Computed values

compound & system & method & remark & one-sigma scatter of initial-state 1s BE shifts among Ga atoms [eV] & most negative initial-state Ga 1s XPS chemical shift from the mean binding energy [eV] & largest positive deviation of the initial-state Ga 1s core-electron binding energy (CEBE) from its mean over the atoms [eV] \\
\hline
amorphous In-Ga-Zn oxide (In:Ga:Zn = 3:2:1) & 24 Ga atoms, defect-free, quenched sample 5 & r2SCAN & not checked against measurements; a learned potential made the glass & 0.18 & -0.61 & 0.34 \\
amorphous oxide of Ga and Zn in the atomic ratio 1:5 & 12 Ga atoms, defect-free quenched configuration #4 & r2SCAN & not checked against measurements; a learned potential made the glass & 0.15 & -0.27 & 0.23 \\